formula  symmetry  system  functional  remark  result
orthorhombic copper zinc silicon sulfide  -  lead dopant on a zinc site (Pb_Zn), 1/4 substitution  r²SCAN  -  unit-cell parameter a 7.566 Å; length of lattice vector b 6.382 Å; lattice constant c 6.154 Å; mean dopant-site bond length (CN = 4) 2.779 Å; atomic volume change ΔΩ/Ω_0 3.660 %
LaFeAl2O6  R3  neutral aluminum vacancy (V_Al) (site 2 of 2), 40 atoms per supercell  PBEsol  not the ground state  total magnetic moment per cell 17 μ_B; maximum site-projected spin moment 3.854 μ_B
Ga4Al2AsSb5  C2  (100) face, 6.4 Å thick film  PET-OMAD-S (machine-learned potential)  -  E_surf 0.57 J m⁻²
Gd2O3  -  (11-20) film, about 7 Å thick, with La for the outermost Gd  HISS  -  maximum site-projected spin moment 6.918 μ_B